First-principles data

Cs2LiFeCl6, thin (110)-oriented layer, roughly 14 Å in thickness, outermost Cl sites occupied by F
functional: PBEsol+DMFT
largest long-lived d-shell local moment in the paramagnetic state: 4.787 μB
max. d-shell μ_inst: 4.807 μB

Cs2VF4 in I4/mmm, (100)-oriented surface, 10.6 Å slab
functional: r2SCAN+D3(BJ)-ATM
remark: not the ground state
electron affinity (EA): 0.6 eV

CrOCl, point defect N_O in a sheet, with 25% nitrogen
functional: DFT (r2SCAN)
remark: doubtful
calculated maximum bandgap in the neighbourhood of the Fermi energy: 1.141 eV

Sc4GeCBi in P21/m, point defect Ge_i×, supercell size: 28 atoms
functional: DFT (PBEsol)
density of states within about 0.4 eV of the Fermi energy: 0.508 states/eV per atom

V2AlC MAX phase in P63/mmc, S substituting for C, 1 in 8
functional: DFT (r2SCAN)
lattice parameter along the a axis: 2.926 Å
unit cell dimension c: 13.12 Å
average bond length at the dopant site (6 nearest neighbors): 2.155 Å
per-atom volume change ΔV/V0: 2.994 %

Nb6NiCu in I4/mmm, (100) surface, 4.6 Å film
functional: DFT (PBEsol)
calculated band gap Eg: 0.0 eV

YGa3Al2 in P-3m1
functional: MACE-MPA-0 (machine-learned potential)
cell volume per atom: 19 A^3/atom

MnRhTe in F-43m
functional: hybrid DFT (HSE06)
remark: doubtful: it includes the strain energy of another functional's geometry
formation energy from the elements: -0.6 eV/atom

Ca2HfPt7P3 in I-4m2
functional: DFT (r2SCAN)
lattice parameter along the a axis: 4.049 Å
unit cell dimension c: 27.26 Å

Sc2Rh4Zn2B in I4/mmm
functional: BEEF-vdW
density of states within about 0.4 eV of the Fermi energy: 0.377 states/eV per atom

Nb4Rh in R-3m, neutral C interstitial, 35-atom cell
functional: hybrid DFT (HSE06)
density of states within about 0.4 eV of the Fermi energy: 0.640 states/eV per atom

SrCuO2, thin (100)-oriented layer, roughly 9 Å in thickness, outermost Cu sites occupied by Zn
functional: optB88-vdW
remark: doubtful
vacuum work function: 2.0 eV

MnFe2Rh9 in P4/mmm, point defect V_Rh× (site 1 of 4), supercell size: 48 atoms
functional: DFT (PBEsol)
remark: not the ground state; doubtful
total spin moment per cell: 35.59 μB

Zr3Ti2Ag in P4/mmm, (101)-oriented surface, 11.9 Å slab
functional: r2SCAN+SOC
calculated band gap Eg: 0.0 eV

MgCu2Se2 in R-3m, (11-20)-oriented surface, 3.9 Å slab
functional: PBEsol+D3
γ_surf: 0.8 J m-2

Ta6Nb5 in C2/m
functional: hybrid DFT (HSE06)
remark: doubtful: it includes the strain energy of another functional's geometry
formation energy from the elements: 0.0 eV/atom